crystal & space group & method & result \\
\hline
Mg3In2Al & Cmmm & r2SCAN meta-GGA & imaginary part of the interband dielectric function at 0.5 eV 25; imaginary part of the interband dielectric function at 0.75 eV 12; imaginary part of the interband dielectric function at 1 eV 9.2; imaginary part of the interband dielectric function at 1.25 eV 26; imaginary part of the interband dielectric function at 1.5 eV 34; imaginary part of the interband dielectric function at 2 eV 31 \\
C$_{14}$H$_{12}$N$_2$O$_2$ & Pc & r²SCAN+rVV10 & bulk modulus B$_0$ 12 GPa \\